DFT results

When MgV2O6 (space group C2/m) (at 8 GPa) is calculated with GLLB-SC, the calculated bandgap is 4.0 eV.
We ran HSE on LaIrGe2Si (space group I4mm) (remark: doubtful: it includes the strain energy of another functional's geometry) and found that its formation energy per atom is -0.9 eV per atom.
When ordered BiTa0.5Nb0.5O4 (space group P2) is calculated with GGA-PBEsol, the static dielectric constant κ is 46.
When Y2Cu6B (space group Fm-3m) is calculated with optB86b-vdW, the near-Fermi-level density of states (DOS, window half-width ≈ 0.2 eV) is 0.671 states/eV per atom.